We ran PBEsol on CdHgZn2Se4 (space group P-42m) (remark: doubtful: the gap is so narrow that the bands may be inverted) and found that its electron effective mass is 0.03 electron masses. We ran SCAN+rVV10 on Zr2CN4 (space group P-3m1) and found that its electron effective mass is 0.74 electron masses. We ran r2SCAN+D4 on Al5PAsSb3 (space group R3m) and found that its electron effective mass is 0.16 electron masses. When BeHg3Te3S (space group R3m) is calculated with PBEsol, the electron effective mass is 0.05 electron masses. When W4SeTe7 (space group Cm) is calculated with rVV10, the electron effective mass is 0.57 electron masses. When CsKGeCl6 (space group F-43m) is calculated with PBEsol, the electron effective mass is 0.54 electron masses. We ran r²SCAN on Mg2Zn3SeTe4 (space group R3m) and found that its electron effective mass is 0.14 electron masses. When YSc2Al2N5 (space group Cm) is calculated with r2SCAN+D3(BJ), the electron effective mass is 0.35 electron masses. When BeGePAs (space group I212121) is calculated with LDA, the electron effective mass is 0.31 electron masses. When K2GeMoN4 (space group I-4) is calculated with r2SCAN+rVV10, the electron effective mass is 1.08 electron masses. We ran r²SCAN on Si3Ge2Sn (space group I-4m2) and found that its electron effective mass is 0.28 electron masses. When In2Ga2SSe3 (space group Pm) is calculated with optB86b-vdW, the electron effective mass is 0.13 electron masses. When SrAl2SnO6 (space group R3) is calculated with r²SCAN, the electron effective mass is 0.40 electron masses. We ran HSE06 on AgHg2GaSe4 (space group I-42m) and found that its electron effective mass is 0.05 electron masses. We ran TASK on TeAsBr (space group P63mc) and found that its electron effective mass is 0.32 electron masses. When NaHgSbTe4 (space group I-4) is calculated with HSE06 (remark: doubtful), the electron effective mass is 0.38 electron masses. When Sn5CdS6 (space group C2/m) is calculated with r²SCAN, the electron effective mass is 0.21 electron masses. We ran HISS on InBAl2Sb4 (space group I-4) (remark: doubtful) and found that its electron effective mass is 0.20 electron masses. We ran LDA on Cd4Al2AsPN8 (space group Pm) and found that its electron effective mass is 0.24 electron masses. We ran r²SCAN on KNO3 (space group R3m) (biaxially strained by +1% in the (10-10) plane) and found that its electron effective mass is 2.73 electron masses. When TlPbGaBr6 (space group P3) is calculated with r²SCAN, the electron effective mass is 0.93 electron masses. When scheelite LuNbO4 (space group I41/a) is calculated with LDA, the electron effective mass is 2.02 electron masses. When SrCa2I6 (space group P-6) is calculated with AK13, the electron effective mass is 1.65 electron masses. We ran PBEsol on Cd3STeSe (space group Cm) (remark: doubtful: the gap is so narrow that the bands may be inverted) and found that its electron effective mass is 0.05 electron masses. We ran r2SCAN+D4+SOC on Cs3InP2 (space group Ibam) and found that its electron effective mass is 0.24 electron masses. When KHfO3 (space group C2/m) is calculated with r²SCAN (remark: doubtful), the electron effective mass is 2.25 electron masses. We ran r²SCAN on SrGeSe2 (space group Cm) and found that its electron effective mass is 0.55 electron masses. We ran rVV10 on SeAsPO6F2 (space group P3) and found that its electron effective mass is 1.26 electron masses. When MgZnSe2 (space group I-42d) is calculated with PBEsol, the electron effective mass is 0.14 electron masses. When Ba2PdPtH8 (space group C2/m) is calculated with r²SCAN, the electron effective mass is 0.37 electron masses. We ran r²SCAN on LuCuOTe (space group P4/nmm) and found that its electron effective mass is 1.04 electron masses. When SrAg2S2 (space group P-3m1) is calculated with PBEsol, the electron effective mass is 0.14 electron masses.